Simulation summary

HSEsol predicts that a free-standing 2D crystal of ordered Sb$_2$S$_{1.5}$Se$_{0.5}$Te (remark: doubtful) has an EA of 4.52 eV.
PBEsol predicts that the (11-20) surface of CdPbSTe (space group R3m) (4.2 Å film) has an ionisation energy of 5.11 eV.
PBE predicts that a phosphorus dopant on a silicon site (next to 1 C) in Si$_7$C (space group #215) (1 in every 28 substituted) (remark: doubtful: it includes the strain energy of another functional's geometry) has a substitution energy E$_{sub}$ of 0.28 eV.
rev-vdW-DF2 gives GeBiSbTe4 (space group Pm) (remark: doubtful: the gap is so narrow that the bands may be inverted) an electron effective mass of 0.14 m_e.
r²SCAN predicts that TiNbRu$_2$ (110) (space group #225) (t$_{film}$ = 6.6 Å) has a work function φ of 4.55 eV.
HSE06 predicts that NaSnN (11$\bar{2}$0) (space group #186) (t$_{film}$ = 10.0 Å) has an ionisation energy of 3.88 eV.
MACE-MPA-0 (machine-learned potential) gives PtNi$_3$ (space group #65) an average volume per atom of 12.3 Å^3/atom.
PET-OMat-S (machine-learned potential) gives VNbO$_4$ (space group #44) (remark: without LO-TO splitting) a maximum zone-center phonon frequency (no LO-TO splitting) of 861 cm^-1.